Simulation summary

compound; case; theory; remark; calculated centroid of the majority-spin Se p-derived in-gap level, measured from the valence band maximum [eV]; calculated minimum energy of the majority-spin Se p impurity band in the band gap, measured from the valence-band edge [eV]; calculated upper edge of the majority-spin Se p in-gap level relative to the VBM [eV]; fractional occupation of the in-gap Se p level in the majority spin channel [%]; Se character of the majority-spin Se p level in the band gap [%]
monoclinic β-Ga2O3 (C2/m) with 4.17% of the Ga atoms replaced by Se (1.6×10²¹ cm⁻³); periodic supercell, dopant charge state q = 0, site next to 4 O, undoped r2SCAN cell parameters, site point group m, SOC not included; TASK on r2SCAN geometries; "not checked against measurements; another form is close in energy, and other methods may prefer it"; 1.99; 1.96; 2.02; 100; 47